DFT results

## Sr<sub>2</sub>MnFeO<sub>6</sub> [P4/mmm, No. 123], +0.75% equibiaxial strain in (001)
SevenNet-l3i5 (machine-learned potential) results
atomic volume: 12.0 Å³ per atom

## Al<sub>5</sub>NP<sub>2</sub>As<sub>2</sub> [R3m, No. 160], with the lattice vectors of Ga<sub>5</sub>NP<sub>2</sub>As<sub>2</sub>
DFT (r2SCAN) results
average distance from each atom to its closest neighbor: 2.253 angstrom
mean distance between the Al site and its first-shell neighbors: 2.320 angstrom

## AlSbFe<sub>2</sub>O<sub>6</sub> [R3, No. 146]
PET-OMat-S (machine-learned potential) results
atomic volume: 10.7 Å³ per atom

## CsCl-type LiHg [Pm-3m, No. 221]
DFT (PBEsol) results
D(E) averaged from about 0.2 eV below to about 0.2 eV above E<sub>F</sub>: 0.294 states/eV per atom
Fermi velocity averaged over the Fermi surface: 12.15 10⁵ m/s

## InGa<sub>2</sub>Al<sub>3</sub>P<sub>6</sub> [Pm, No. 6], +0.5% equibiaxial strain in (010)
GLLB-SC results
reciprocal of the direction-averaged inverse hole effective mass: 0.364 m₀

## In<sub>6</sub>AlGaSe<sub>8</sub> [Amm2, No. 38]
rSCAN results
remark: doubtful: it includes the strain energy of another functional's geometry
enthalpy of formation: -0.64 eV/atom

## CdCo<sub>2</sub>Al<sub>2</sub>O<sub>7</sub> [C2/c, No. 15]
PBE+U results
atomic volume: 13.1 Å³ per atom

## Ag2AlGaTe4 [I-4]
MS2 results
reciprocal of the direction-averaged inverse hole effective mass: 0.228 m₀

## Cs<sub>2</sub>LiSbBr<sub>6</sub> [Amm2, No. 38]
DFT (PBE) results
reciprocal of the direction-averaged inverse hole effective mass: 0.228 m₀

## SbBAs2 [P-3m1]
rev-vdW-DF2 results
remark: without LO-TO splitting
ω<sub>max</sub>(Γ): 775 cm-1

## AgHgN [P-6m2, No. 187]
DFT-LDA results
enthalpy of formation: 0.58 eV/atom

## CoNi<sub>3</sub>Ge<sub>4</sub> [Pm, No. 6], -3.6% equibiaxial strain in (001)
DFT (PBEsol) results
D(E) averaged from about 0.2 eV below to about 0.2 eV above E<sub>F</sub>: 0.338 states/eV per atom
E(ε) − E(0): 27.79 meV per atom
average in-plane normal stress (+ tensile, − compressive): -9.693 GPa